Within DFT-PBEsol, Ir6LiAl5 (space group Cmmm) is found to have a density of states within about 0.4 eV of the Fermi energy of 0.206 states/eV per atom.